DFT results

F occupying the oxygen site in amorphous 4:1:1 In-Ga-Zn oxide, O site originally coordinated by two Ga (1.85, 1.87 Å) and one In (2.13 Å), Fermi level at the CBM, referenced to ½F2 and ½O2
functional: DD-PBE0
remark: a learned potential made the glass; not checked against measurements; one site in one model; includes a lasting rearrangement of the glass
formation energy of the defect in the -1 charge state: 2.28 eV

Rh(111) slab with adsorbed atomic P
functional: RPBE//rev-vdW-DF2
remark: the same calculation in rev-vdW-DF2 missed its lab check
reaction energy of formation from gaseous PH3 and gaseous H2: -1.78 eV

V_O near the SiO2/4H-SiC(11-20) interface, 4.0 Å into the amorphous SiO2 from interface 2, at a site bonded to 2 Si, Fermi level at the VBM of 4H-SiC, against O2 molecules
functional: HSE
remark: one site in one model; not checked against measurements
formation energy, charge state 0: 5.67 eV

an interstitial O2 molecule in amorphous In-Ga-Zn oxide (In:Ga:Zn = 1:2:1), at a site beside a void where it rests at charge 0 as a triplet O2 molecule, with O bonded to no metal, and O bonded to no metal, Fermi level at the conduction band minimum, against O2 gas
functional: HSE
remark: a learned potential made the glass; not checked against measurements, and a related check on crystals missed; without dispersion; one site in one model
formation energy of the defect in the 0 charge state: 0.83 eV
formation energy of the defect in the -1 charge state: 0.07 eV

SiH2Cl on the Ni/Si-terminated (111) surface of NiSi
functional: r2SCAN+rVV10//rev-vdW-DF2
remark: the same calculation in rev-vdW-DF2 missed its lab check
reaction energy to form it from the gases SiH4, HCl and H2: -1.88 eV

substitutional F on the O site in amorphous Ga-Zn-O (Ga:Zn = 2:1), O site originally coordinated by two Ga (1.80, 1.84 Å) and one Zn (2.13 Å), Fermi level at the CBM, referenced to ½F2 and ½O2
functional: HSE
remark: a learned potential made the glass; not checked against measurements; one site in one model
formation energy of the defect in the +1 charge state: -0.41 eV

Cl on O's site in amorphous In-Ga-Zn oxide (In:Ga:Zn = 10:1:1), at an O site originally bonded to Ga at 1.84 Å, In at 2.04 Å, In at 2.14 Å, Fermi level at the conduction band minimum, against ½Cl2 and ½O2
functional: r²SCAN
remark: a learned potential made the glass; not checked against measurements; one site in one model; includes a lasting rearrangement of the glass
formation energy of the defect in the +1 charge state: 1.02 eV

Ru(10-11) with adsorbed Ru(CO)3
functional: optB88-vdW//rev-vdW-DF2
remark: the same calculation in rev-vdW-DF2 missed its lab check; a ligand is bound by another atom than usual
reaction energy to form it from solid ruthenium and gaseous CH4, H2O and H2: 3.21 eV

amorphous indium gallium zinc oxide (In:Ga:Zn = 1:3:6 in atomic ratio) with interstitial oxygen, peroxide-type site, coordination in charge state 0: O_a (Ga 1.88 Å, Zn 2.04 Å), O_b (Ga 1.99 Å, Zn 2.00 Å), Fermi level: CBM, reference: ½O2
functional: HSE06 (relaxed in HSE06)
remark: a learned potential made the glass; not checked against measurements, and a related check on crystals missed; one site in one model; a lower form of another sort isn't counted
formation energy of the defect in the -1 charge state: 0.63 eV

surface-bound SiCl2CH3 on silicon-terminated TaSi2(10-12)
functional: rev-vdW-DF2
remark: this method missed its lab check
ΔE_form (ref. CH4(g), SiH4(g), HCl(g), H2(g)): -2.27 eV

cyclo[CH(O)CHCHCHCHCH] adsorbed on Mo(321)
functional: RPBE//rev-vdW-DF2
remark: the same calculation in rev-vdW-DF2 missed its lab check
reaction energy to form it from the gases H2O, CH4 and H2: 6.13 eV

a-Ga-Zn-O (Ga:Zn = 5:1) containing an O_i defect, site whose q = 0 relaxed structure is a peroxide, Ga–O distances 1.94 and 2.03 Å to one O and 1.91 and 2.08 Å to its partner, n-type limit with E_F at the CBM, ½O2 reservoir
functional: DD-PBE0
remark: a learned potential made the glass; not checked against measurements, and a related check on crystals missed; a single hole may be bound too weakly; one site in one model; a lower form of another sort isn't counted
formation energy of the defect in the -1 charge state: -0.65 eV

a-In-Zn-O (In:Zn = 5:1) containing an O_i defect, site whose q = 0 relaxed structure is a peroxide, In–O distances 2.11 and 2.17 Å to one O and 2.12 and 2.16 Å to its partner, n-type limit with E_F at the CBM, ½O2 reservoir
functional: HSE06 (relaxed in HSE06)
remark: a learned potential made the glass; not checked against measurements, and a related check on crystals missed; one site in one model; includes a lasting rearrangement of the glass
formation energy of the defect in the -2 charge state: -0.15 eV

atomic O adsorbed on Al-terminated γ-TiAl(110)
functional: optB88-vdW//rev-vdW-DF2
remark: the same calculation in rev-vdW-DF2 missed its lab check
reaction energy of formation from gaseous H2O and gaseous H2: -2.23 eV

CH3CH on Si-terminated C54-TiSi2(111)
functional: optB88-vdW//rev-vdW-DF2
remark: the same calculation in rev-vdW-DF2 missed its lab check
reaction energy of formation from gaseous CH4 and gaseous H2: 1.49 eV

Ir(CH3C(O)CC(CH3)O)(CO)2/Ir(211) adsorption system
functional: RPBE//rev-vdW-DF2
remark: the same calculation in rev-vdW-DF2 missed its lab check; some starts fell apart, so it may be short-lived
reaction energy to form it from solid iridium and gaseous CH4, H2O and H2: 8.47 eV

Co(CH3C(O)CHC(CH2)O)/Co(0001)
functional: rev-vdW-DF2
remark: this method missed its lab check
reaction energy to form it from solid cobalt and gaseous CH4, H2O and H2: 5.09 eV

CCHCHCHC adsorbed on Si-terminated ZrSi2(021) (axes c < a < b)
functional: r2SCAN+rVV10//rev-vdW-DF2
remark: the same calculation in rev-vdW-DF2 missed its lab check
reaction energy of formation from gaseous CH4 and gaseous H2: 6.90 eV

Ga on As's site near the interface of pseudomorphic Al0.25Ga0.75As on GaAs(001), 4.9 Å into the Al0.25Ga0.75As from interface 1, at a site bonded to 1 Al + 3 Ga, Fermi level at the VBM of GaAs, against α-Ga and grey As
functional: r²SCAN
remark: one site in one model; not checked against measurements
formation energy, charge state +1: 2.82 eV
formation energy, charge state 0: 2.71 eV
formation energy, charge state -1: 2.89 eV
formation energy, charge state -2: 3.44 eV

an O vacancy near the interface of SiO2 on Si0.5Ge0.5(001) strained to Si, 0.7 Å into the amorphous SiO2 from interface 2, at a site bonded to 2 Si, Fermi level at the VBM of Si0.5Ge0.5, against O2 molecules
functional: HSE
remark: one site in one model; not checked against measurements
formation energy, charge state +2: 8.04 eV
formation energy, charge state +1: 7.59 eV
formation energy, charge state 0: 5.58 eV

interstitial H in amorphous InGaZnO4, mean over 3 sites with 3 In around the hydroxyl's O, Fermi level at the conduction band minimum, against ½H2
functional: HSE
remark: a learned potential made the glass; not checked against measurements
formation energy of the defect in the +1 charge state: -0.60 eV

Cu(111) with adsorbed CH2CCH
functional: RPBE//rev-vdW-DF2
remark: the same calculation in rev-vdW-DF2 missed its lab check
reaction energy of formation from gaseous CH4 and gaseous H2: 5.51 eV

amorphous indium gallium zinc oxide (In:Ga:Zn = 3:2:1 in atomic ratio) with interstitial oxygen, at a site where it rests at charge 0 as a peroxide ion, with O bonded to Ga at 1.94 Å, Ga at 2.00 Å, and O bonded to Zn at 1.97 Å, Zn at 2.35 Å, Fermi level at the conduction band minimum, against ½O2
functional: DD-PBE0
remark: a learned potential made the glass; not checked against measurements, and a related check on crystals missed; one site in one model
formation energy of the defect in the 0 charge state: 1.18 eV
formation energy of the defect in the -2 charge state: -1.27 eV

interstitial H near the interface of Hf0.5Zr0.5O2/SiO2 on Si(001), 2.0 Å into the amorphous Hf0.5Zr0.5O2 from interface 3, the second interface of SiO2 with Hf0.5Zr0.5O2, bonded to 1 O at charge +1, bonded to 1 Hf + 1 Zr at charge -1, Fermi level at the VBM of Si, against H2 molecules
functional: HISS
remark: one site in one model; not checked against measurements
formation energy, charge state +1: -0.25 eV

Mo(NH2)F6 on Mo/N-terminated β-Mo2N(001)
functional: RPBE//rev-vdW-DF2
remark: the same calculation in rev-vdW-DF2 missed its lab check
reaction energy to form it from solid molybdenum and gaseous HF, NH3 and H2: -3.87 eV

V_O near the a-HfO2/a-InGaZnO4 interface, distance to interface 1 = 0.7 Å, in a-InGaZnO4, neighbors 1 × Hf, 1 × In, 1 × Zn, E_F − E_VBM(a-InGaZnO4) = 0, μ from the O2 molecule
functional: r²SCAN
remark: one site in one model; not checked against measurements
formation energy, charge state 0: 4.15 eV

W(110) with adsorbed W(C2H5)F2
functional: optB88-vdW//rev-vdW-DF2
remark: the same calculation in rev-vdW-DF2 missed its lab check
reaction energy to form it from solid tungsten and gaseous CH4, HF and H2: -1.37 eV

P2 adsorbed on Si-terminated tetragonal WSi2(112)
functional: optB88-vdW//rev-vdW-DF2
remark: the same calculation in rev-vdW-DF2 missed its lab check; the surface itself rearranges
reaction energy of formation from gaseous PH3 and gaseous H2: -1.88 eV

interstitial H near the interface of amorphous Al2O3 on amorphous In3GaZn2O8, 0.5 Å into the amorphous Al2O3 from interface 2, bonded to 1 O at charge +1, bonded to 1 In + 1 Zn at charge -1, Fermi level at the VBM of amorphous In3GaZn2O8, against H2 molecules
functional: r²SCAN
remark: one site in one model; not checked against measurements
formation energy, charge state 0: 2.56 eV
formation energy, charge state -1: 2.99 eV

adsorbed CH3CH2CH2CH on Al-terminated θ-CuAl2(001)
functional: r2SCAN+rVV10//rev-vdW-DF2
remark: the same calculation in rev-vdW-DF2 missed its lab check
reaction energy of formation from gaseous CH4 and gaseous H2: 2.31 eV

SiHCl on Si-terminated RhSi(011) in the MnP structure, indexed with b < a < c
functional: r2SCAN+rVV10//rev-vdW-DF2
remark: the same calculation in rev-vdW-DF2 missed its lab check
reaction energy to form it from the gases SiH4, HCl and H2: -2.03 eV

Mo(CH3C(CH2)(CH3)N)((CH3)3CN) adsorbed on Si-terminated hexagonal MoSi2(10-11)
functional: rev-vdW-DF2
remark: this method missed its lab check
reaction energy to form it from solid molybdenum and gaseous CH4, NH3 and H2: 4.48 eV